DFT results

a free-standing (100) film of 7 cation layers cut from rock salt (Fm-3m) MgO, 3×3 cell, bare, doped with 1 Zn for Mg per 79 Å² cell, dopants in the outermost cation layer by r2SCAN+rVV10 (remark: not checked against measurements) -> solution energy (taking up wurtzite ZnO and giving off rock-salt MgO) -0.025 eV per Zn, doping-induced shift of the dopant-side vacuum level relative to the far-side vacuum level 0.07 eV
elementary step BH$_{3}$* + F* ⟶ BH$_{2}$* + HF* on F-precovered Ir(211) at 12.8 F per nm², 1.09 nm² surface supercell by harmonic transition-state theory on optB88-vdW//rev-vdW-DF2 (remark: the same calculation in rev-vdW-DF2 missed its lab check on clean surfaces' barriers; a bond is so stretched that an adsorbate may be little more than its pieces; the layer rearranges into a higher form than its reference, and a lower one may exist; an adsorbed state may be short-lived) -> log10 of the reverse rate coefficient in s⁻¹ per surface site at 300 °C, for unit coverages of the reacting species -2.0
TaC in Fm-3m, free-standing 0.42 nm diameter [110] nanowire, 4 atoms per repeat, as Ta2C2 by RPBE on rescaled r2SCAN geometries (remark: not checked against measurements) -> energy per atom relative to the bulk crystal at 0 K 1.977 eV atom⁻¹, excess energy normalized by the nominal surface area at 0 K 2.97 J/m2
bare m-HfO$_{2}$(001) surface, Cl atom (bonded to Si, and to 2 Hf of the surface; one of 2 alike) of intact adsorbed SiCl4, θ = 0.95 nm⁻² by HSE06 ΔSCF on r2SCAN+rVV10 geometries (remark: not checked against measurements; the surface is metastable, as it has a lower form; at best metastable, as a reacted form is lower) -> chemical shift ΔE$_{b}$ of the chlorine 2p3/2 binding energy relative to chlorine bonded to silicon in SiCl$_{4}$ vapour -2.05 eV
perovskite CaTiO$_{3}$ with 1 Bi_Ca and 1 Na_Ca substitutions in 8 formula units, lowest in energy of the configurations tested, no applied stress, space group Pm, referred to pseudocubic axes a ≤ b ≤ c by DFT-PBEsol (remark: not checked against measurements; the perovskite cell's tilts and polarity may come from its cation order) -> average M–X–M angle between connected octahedra 154.0 °, maximum deviation of the cell angles from 90° 1.1 °
hydrogen interstitial (H_i) in amorphous In-Si oxide with In:Si = 14:1, avg. over sites by HSE06 (relaxed in HSE06) + transition-state theory with r2SCAN prefactors (remark: a learned potential made the glass; not checked against measurements) -> log₁₀ Γ (Γ in s⁻¹), minimum-barrier O-to-O proton hop, charge +1, T = 100 °C 5.9, log₁₀ Γ (Γ in s⁻¹), minimum-barrier O-to-O proton hop, charge +1, T = 250 °C 7.9, log₁₀ Γ (Γ in s⁻¹), minimum-barrier O-to-O proton hop, charge +1, T = 400 °C 9.0
orthorhombic titanium disilicide (TiSi$_{2}$) in Fddd, #70, freestanding 0.87 nm (111) film, shortest axis a, longest axis c, slab of 14 atomic planes terminated by Si on both sides, cut 0.28 Å above the next Si plane, top face carrying an ordered Cl layer at 4.4 atoms nm⁻², at 300 K with current in the [10$\bar{1}$] direction by DFT-r2SCAN (remark: not checked against measurements) -> G$_{ball}$/W 4.21 G₀/nm, ballistic electrical conductance divided by cross-section area 0.376 ×10¹⁵ S/m², specific ballistic conductance (G/A) divided by its bulk value 0.645, conductivity relative to bulk at the same constant relaxation time 0.350
amorphous oxide of In and Ga in the atomic ratio 2:1, O atom (bonded to 1 In and 2 Ga; 2.79 Å from the defect) at interstitial H (charge -1; as a hydroxyl; nearest metals Ga at 2.4 Å, In at 2.7 Å, In at 2.8 Å, Ga at 2.8 Å and In at 3.0 Å) by LAK on r2SCAN geometries (remark: such values missed their lab check; a learned potential made the glass; it may ionize in a larger cell; metals trap two of the electrons, and in HSE06 such forms are almost never as stable as charge +1; the sign means little, as η is near 1) -> nuclear quadrupole coupling constant C_Q of ¹⁷O 4.12 MHz
wurtzite AlN co-doped with In (8.33% of cation sites) and Lu (8.33% of cation sites), σ = 0, Al$_{40}$In$_{4}$Lu$_{4}$N$_{48}$ SQS (one configuration), homogeneous P reversal, wurtzite → h-BN-like → inverted wurtzite by HSE06 on r2SCAN+rVV10 geometries -> calculated bandgap (at the transition state) 3.66 eV
substitutionally Ga-doped Zn$_{2}$SnO$_{4}$ (P$_{4122}$) (12.5% of Zn sites, 3.1×10²¹ cm⁻³), dopants: neutral and periodic, site neighbors: 6 O, lattice: undoped r2SCAN, site symmetry: 2, SOC: off by LAK on r2SCAN geometries (remark: the same calculation in HSE06 missed its lab check; another form is close in energy, and other methods may prefer it) -> c-axis electron conductivity mass of the pristine host under equivalent rigid-band n-type doping 0.566 m_e, rigid-band optical mass m*$_{opt}$ perpendicular to c of the undoped crystal at matched electron density 0.579 m_e
silicon-rich a-SiN:H ([H] = 13 at.%, cell composition Si$_{52}$N$_{56}$H$_{16}$), reaction Si-Si + NH3 → Si-NH2 + H-Si of one molecule with one Si-Si bond, one bond selected for low TS energy, r = 2.6 Å, CN(attacked Si) = 2 N + 2 Si, CN(leaving Si) = 1 N + 3 Si, angles to the bond at the leaving atom 109°, 112° and 126° by PBE0-D3(BJ) on r2SCAN+rVV10 geometries (remark: the same calculation in r2SCAN+rVV10 missed its lab check on reaction energies; the glass is a bond-switching model) -> reaction energy relative to the gas-phase molecule and the pristine glass (negative = exothermic) -0.75 eV
interstitial O near the SiO$_{2}$/GaN interfaces on both polar faces, 0.2 Å into the GaN from interface 1, the Ga face, (0001), of GaN against SiO2, bonded to 2 Ga + 1 N at charge +2, bonded to 3 Ga at charge -2 by DFT-HSE06 (remark: one site in one model; this method missed its lab check) -> ε(+1/0) − E$_{VBM}$, GaN 0.51 eV, depth of the (+1/0) level below the GaN conduction band minimum 2.70 eV, E$_{t}$ − E$_{v}$ (+1/0), a-SiO$_{2}$ 1.54 eV, E$_{CBM}$(a-SiO$_{2}$) − ε(+1/0) 5.93 eV, ε(0/-2) − E$_{VBM}$, GaN 2.25 eV, depth of the (0/-2) level below the GaN conduction band minimum 0.96 eV